First-principles data

crystal & case & theory & remark & result \\
\hline
gaseous ZnMe(OiPr) & name: isopropoxo(methyl)zinc & G0W0@ωB97X-D3(BJ)//ωB97X-D3(BJ) & not checked against measurements & IE of occupied level 14, numbered from the top with degenerate levels merged 22.2 eV; IE of occupied level 15, numbered from the top with degenerate levels merged 24.2 eV; IE of occupied level 16, numbered from the top with degenerate levels merged 29.5 eV \\
gaseous Ga(NEt2)3 & name: tris(diethylamido)gallium & G0W0@ωB97X-D3(BJ)//ωB97X-D3(BJ) & not checked against measurements & IE of occupied level 14, numbered from the top with degenerate levels merged 15.4 eV; IE of occupied level 15, numbered from the top with degenerate levels merged 15.6 eV; IE of occupied level 16, numbered from the top with degenerate levels merged 15.9 eV; IE of occupied level 17, numbered from the top with degenerate levels merged 16.4 eV; IE of occupied level 18, numbered from the top with degenerate levels merged 18.7 eV; IE of occupied level 19, numbered from the top with degenerate levels merged 19.2 eV \\
gaseous SnH3(NiPr2) & name: (diisopropylamido)trihydridotin & G0W0@ωB97X-D3(BJ)//ωB97X-D3(BJ) & not checked against measurements & IE of occupied level 14, numbered from the top with degenerate levels merged 16.3 eV; IE of occupied level 15, numbered from the top with degenerate levels merged 16.4 eV; IE of occupied level 16, numbered from the top with degenerate levels merged 18.9 eV; IE of occupied level 17, numbered from the top with degenerate levels merged 19.3 eV; IE of occupied level 18, numbered from the top with degenerate levels merged 22.3 eV; IE of occupied level 19, numbered from the top with degenerate levels merged 23.0 eV \\
gaseous SbEt3 & name: triethylantimony & G0W0@ωB97X-D3(BJ)//ωB97X-D3(BJ) & not checked against measurements & IE of occupied level 14, numbered from the top with degenerate levels merged 23.8 eV; IE of occupied level 15, numbered from the top with degenerate levels merged 24.3 eV \\
gaseous SnCl2(SMe2) & name: dichloro(dimethyl sulfide)tin & G0W0@ωB97X-D3(BJ)//ωB97X-D3(BJ) & not checked against measurements & IE of occupied level 14, numbered from the top with degenerate levels merged 23.7 eV; IE of occupied level 15, numbered from the top with degenerate levels merged 23.8 eV; IE of occupied level 16, numbered from the top with degenerate levels merged 26.2 eV \\
gaseous SbCl2(NHtBu) & name: (tert-butylamido)dichloroantimony & G0W0@ωB97X-D3(BJ)//ωB97X-D3(BJ) & not checked against measurements & IE of occupied level 14, numbered from the top with degenerate levels merged 14.6 eV; IE of occupied level 15, numbered from the top with degenerate levels merged 15.7 eV; IE of occupied level 16, numbered from the top with degenerate levels merged 16.5 eV; IE of occupied level 17, numbered from the top with degenerate levels merged 18.0 eV; IE of occupied level 18, numbered from the top with degenerate levels merged 19.0 eV; IE of occupied level 19, numbered from the top with degenerate levels merged 22.8 eV \\
gaseous GaH3(py) & name: trihydrido(pyridine)gallium & G0W0@ωB97X-D3(BJ)//ωB97X-D3(BJ) & not checked against measurements & IE of occupied level 14, numbered from the top with degenerate levels merged 24.5 eV; IE of occupied level 15, numbered from the top with degenerate levels merged 25.2 eV; IE of occupied level 16, numbered from the top with degenerate levels merged 26.2 eV; IE of occupied level 17, numbered from the top with degenerate levels merged 30.2 eV \\